compound & space group & system & theory & remark & result & lab value \\
\hline
Cs$_{16}$ClF$_{15}$ & Fm-3m, no. 225 & - & r²SCAN & - & volume 25 Å³ per atom & - \\
PbTe5O11 & C2/c & - & HSE06 & - & energy of formation -1.0 eV per atom & - \\
Ba$_{8}$Sr$_{8}$Ca$_{8}$WMo$_{7}$O$_{48}$ & F-43m, no. 216 & - & r²SCAN & - & energy of formation -2.9 eV per atom & - \\
B1 KI & - & (210) surface plane & r²SCAN & - & surface energy 0.2 J/m² & KI (Fm-3m): surface energy = 0.139 J/m² ((001) face, extrapolated to 0 K, cleavage or contact angle) \\
Mg$_{7}$Pt$_{2}$Au$_{2}$ & I4/mmm, no. 139 & (112) surface plane & r²SCAN & - & surface energy 1.0 J/m² & - \\
Ba$_{4}$CaZnSi$_{8}$B$_{4}$O$_{28}$ & Cm, no. 8 & (010) surface plane & r²SCAN & perhaps lowered by a distortion & surface energy 1.2 J/m² & - \\
Cu2VO3(PO4) & Cc & (021) surface & r²SCAN+U+rVV10 & - & surface energy 0.9 J/m² & - \\
InTe & P6$_{3}$/mmc, no. 194 & (0001) surface plane, slab: large & RPBE & - & adsorption energy of OH by RPBE 1.82 eV; adsorption energy of OOH by RPBE 4.81 eV; adsorption energy of OH less that of OOH by RPBE -2.991 eV & - \\
Sr$_{4}$In$_{6}$O$_{13}$ & Iba2, no. 45 & - & HSE06 with spin-orbit coupling where it matters, at 300 K & - & density-of-states mass of the electrons in HSE06 0.34 mₑ & - \\
Zr5Sn3S & P63/mcm & (10-11) surface & r²SCAN & - & surface energy 1.6 J/m² & - \\
Zn2SnS4 & I-42m & - & r²SCAN+rVV10 & - & shear modulus 26 GPa; Young's modulus 64 GPa & - \\
tetradymite (Bi$_{2}$Te$_{2}$S) & R-3m, no. 166 & - & r²SCAN & - & holes' distance to the next band at their edge 0.87 eV & - \\
TcGaSi & I4/mmm & - & r²SCAN & - & density 7.25 g/cm³; energy above competing phases 103 meV/atom; cohesive energy 4.99 eV/atom; states at Fermi level 0.35 per eV per atom & - \\
pyrochlore Cd$_{2}$Nb$_{2}$O$_{7}$ & - & - & HSE06 & - & least vertical distance from the electrons' band to the next, near its edge, in HSE06, up to 5 eV 0.81 eV & - \\
defect chalcopyrite ZnGa2Se4 & I-4 & (100) surface & r²SCAN+rVV10 & about 0.4 eV less on a face of like energy & semilocal electron affinity 4.60 eV; semilocal ionisation energy 6.65 eV & - \\
orthorhombic MgGeN$_{2}$ & Pna2$_{1}$, no. 33 & - & PBEsol & - & energy of formation -0.7 eV per atom & - \\
Fe7Ni5 & Cmmm & interstitial C & r²SCAN & - & binding energy of one added C atom -1.12 eV; volume that one added C atom takes up 4.7 Å³; change of the cell's net moment with one C atom added -2.21 μB & - \\
Sb$_{2}$AsS$_{2}$ & C2/m, no. 12 & interstitial hydrogen atom (H$_{\mathrm{i}}$) & the study of a defect (r²SCAN+rVV10, against HSE06's band edges) & - & defect's formation energy in mid-gap, under the growth that favours it 1.26 eV & - \\
Ba$_{4}$Fe$_{4}$O$_{11}$ & P1, no. 1 & (100) surface plane & r²SCAN & may be polar & surface energy 0.9 J/m² & - \\
NiIrSi & Pnma & (210) surface & RPBE & - & adsorption energy of CO by RPBE -1.85 eV & - \\
AgCu$_{2}$PSe$_{4}$ & I-42m, no. 121 & - & r²SCAN+rVV10 & - & volume 21 Å³ per atom & - \\
Li$_{3}$MgAg$_{6}$ & P4mm, no. 99 & - & r²SCAN & - & net moment 0.0 μB per atom & - \\
alpha-MoB & - & - & r²SCAN & - & surface energy of the lowest termination of the easiest face 2.89 J/m²; work function of the lowest termination of the easiest face 4.60 eV & - \\
Si$_{2}$BAs & R3m, no. 160 & - & r²SCAN+rVV10 & - & shear modulus 86 GPa; Young's modulus 204 GPa & - \\